Simulation summary

Q: What does r2SCAN give for a Ge DB backed by three O atoms near the Ge(001)/GeO2 interface (3.7 Å into the amorphous GeO2 from interface 2, total charge 0, reaction: Ge-Cl + H2O → Ge-OH + HCl) (remark: one path at one site in one model; an end point may not be fully relaxed; not checked against measurements)?
A: The E_rel of the initial state (ref. charge-neutral passivated site alone and free H2O) is -0.08 eV, the TS energy vs. isolated neutral passivated site + H2O(g) is 0.57 eV and the energy of the final state with respect to the neutral passivated site alone and a free H2O molecule is -0.38 eV.